DFT results

wurtzite AlN (space group #186), pair made of a Ga atom occupying an Al lattice site and a Li atom occupying an Al lattice site, charge -1, spin 1/2, about Cs symmetry, nucleus: Al with 4 N at 1.87 to 1.91 Å, 1.88 Å from the atom with the most spin, mean of 2 alike by DD-PBE0 on HSE06 geometries -> quadrupole coupling eQVzz/h of ²⁷Al 5.43 MHz, net spin on the atom (in its Voronoi cell) -0.002 electrons
corundum (Al2O3), pair made of a Ga atom occupying an Al lattice site and a vacancy on the Al sublattice, charge -2, spin 1/2, about C1 symmetry, nucleus: Al with 6 O at 1.90 to 1.94 Å, part of the defect, 3.79 Å from the atom with the most spin by HSE06 hybrid DFT -> quadrupole coupling eQVzz/h of ²⁷Al 3.97 MHz, field-gradient asymmetry η 0.35, net spin on the atom (in its Voronoi cell) 0.000 electrons